First-principles data

crystal & space group & method & computed bandgap energy [eV] \\
\hline
CdAlSbSe & R3m & revM11 & 5.4 \\